Crystal, Space group, Functional, Result
Mg5Zn4Sn, P4/mmm, r2SCAN, plasma frequency 8.09 eV; √⟨v_F²⟩ 11.9 ×10⁵ m/s; ρλ 9.53 ×10⁻¹⁶ Ω m²; lowest plasma frequency ωp 7.51 eV; ħω_p (max) 8.36 eV; best-axis ρλ 9.09 ×10⁻¹⁶ Ω m²
potassium yttrium borohydride, Cmcm, r2SCAN shifted to the HSE06 gap, index of refraction along a at a wavelength of 589 nm 1.56; refractive index n along [010] at λ = 589 nm 1.56; refractive index nc at 589 nm 1.57
Pd₄TiSr₂Sb₃, P-4m2, r2SCAN, ⟨q_Bader⟩(Sr) 1.41 e; ⟨q_Bader⟩(Ti) 1.24 e; ⟨q_Bader⟩(Pd) -0.85 e; ⟨q_Bader⟩(Sb) -0.22 e
Ba4RhPd, C2/c, r2SCAN+rVV10, C46 0.0 GPa